First-principles data

Formula	Space group	System	Theory	Remark	Result	observed
Cu$_6$PtRh	No. 187	-	MACE-MPA-0 (machine-learned potential)	-	elastic stiffness constant C$_{44}$ 40.39 GPa	-
PbBi6Se10	R-3m	-	PBE+D3(BJ)	doubtful: the gap is so narrow that the bands may be inverted	harmonic mean of the directional hole effective masses 0.126 m_0	-
ZnCu$_2$Ni	No. 123	uniaxial strain ∥ [110]: +0.8%	optB88-vdW	-	N(E) within ~0.2 eV of E$_F$ 0.280 states/eV per atom; ⟨v$_F$⟩ 6.447 10⁵ m/s	-
CuAu2AgSn4	P2/m	-	SevenNet-l3i5 (machine-learned potential)	-	frequency of the lowest Γ-point optical mode (negative values denote imaginary frequencies) 30.54 1/cm	-
SnMg$_2$SiSb$_4$	No. 82	-	SevenNet-0 (machine-learned potential)	-	V/N 33.6 Å3/atom	-
β-NaFeO2-type ZnGeN$_2$	-	+4.5% biaxial strain in (001), no Poisson relaxation	HSE06@PBE	-	computed lowest direct bandgap 2.503 eV	unstrained ZnGeN2 (orthorhombic, Pna21): band gap 3.3 eV
wurtzite AlAs	-	+3% biaxial strain parallel to (0001)	GFN1-xTB (tight binding)	-	strain energy 15.73 meV per atom; average in-plane normal stress (+ tensile, − compressive) 3.661 GPa	-
Al$_2$NP	No. 160	-	PET-OMAD-S (machine-learned potential)	-	heat of formation -0.70 eV/atom	-
VMoNb$_2$O$_8$	No. 6	-	MACE-MPA-0 (machine-learned potential)	doubtful: it relaxed to a cell whose proportions differ from the given one's by over 8%	V/N 12.2 Å3/atom	-
SnSiO$_4$	No. 65	-1.5% biaxial strain parallel to (100)	GW (G0W0@LDA)	-	computed lowest direct bandgap 4.580 eV	-
CrNaTeS$_4$	No. 10	-	DFT-PBE	-	density 3.295 g/cc; average nearest-neighbour interatomic distance 2.528 Å; a-axis lattice constant 6.411 Å; cell length b 3.692 Å; length of lattice vector c 7.263 Å; interaxial angle β in the conventional cell 104.0 deg	-
B1 LiF	-	uniaxial strain ∥ [001]: +0.8%	DFT (LDA)	-	strain energy 0.060 meV per atom; uniaxial normal stress (compression negative) 1.068 GPa	-